Calculated properties

compound	space group	case	functional	remark	change in the rigid work of separation per N atom (from the pure crystal's) [eV]	peak traction (in rigid separation, estimated at PBEsol's peak opening) [GPa]	relative change in the peak traction (from the pure crystal's, estimated at PBEsol's peak opening) [%]
Co	P63/mmc	cleavage through a sheet of interstitial N in the (0001) plane, 4.78 N per nm² or 1 per 4 primitive cells of the plane, neutral cell, cut between atomic planes 1.98 Å apart	r2SCAN+rVV10 on rescaled PBEsol geometries	not checked against measurements	-0.54	35.2	-4.5